DFT results

compound; symmetry; case; expt.; theory; remark; me* [m₀]
ScCu2InO4; P-3m1; -; -; mBJ; -; 0.61
titanium dioxide; #14; keeping the HfO2 lattice; unstrained TiO2 (anatase, I41/amd): electron mass = 1 m_e (approximate); GGA-PBEsol; doubtful: a control may not isolate what it is meant to, or may not be quite as described; 1.21
witherite (BaCO3); Pnma; -; -; GGA-PBEsol; -; 0.92
La3N3O4Ti2; #119; biaxial ε∥ = -4.5%, (001) plane; -; GGA-PBEsol; -; 0.47
HfO9Pb3Ti2; #65; 2 GPa; -; DFT-LDA; -; 0.68
AsCa4O3Rb; #187; keeping the KCa4AsO3 lattice; -; r²SCAN; -; 0.43
HfP2Zn; #160; -; -; GGA-PBEsol; -; 0.82
Cu2InAlO4; P-3m1; -; -; vdW-DF-C09; -; 0.48
Hf3O8Sn; #156; -; -; GGA-PBE; -; 1.06
chromium oxybromide; -; two-dimensional (2D) nanosheet; -; PBE+U; -; 1.02
H4MgCdO4; -; sheet, +4% biaxial strain in its plane; -; r²SCAN; -; 0.52
Ga2SSe; #160; -; -; DFT-LDA; doubtful; 0.35
Li2O6TaV; #148; -; -; GGA-PBEsol; -; 0.60
CaO2Sr; #166; -1.2% strain applied along the [0001] axis; -; GGA-PBEsol; -; 0.53
AgBrClLi; #123; -; -; GGA-PBE; -; 0.28
tungsten disulfide; #194; +1.5% strain along [1-100], no Poisson relaxation; -; GGA-PBE; doubtful; 0.55
CdSe2Zn; #156; -; -; GGA-PBEsol; -; 0.07
Mo4S4Se3Te; #6; -; -; rev-vdW-DF2; doubtful; 0.56
CdPbTe2; #115; -; -; GGA-PBEsol; -; 0.23
α-sodium disulfide; #189; -3% strain applied along the [1-100] axis; -; GGA-PBE; -; 0.38
C2SiZr; #186; -3% biaxial strain in (0001), no Poisson relaxation; -; optB88-vdW; -; 0.46
Bi2Ge2Te5; #160; -; -; rSCAN; -; 0.20
YAgS2O8; Amm2; -; -; DFT-LDA; doubtful; 0.51
O2SnZn; #99; -; -; DFT-LDA; -; 0.47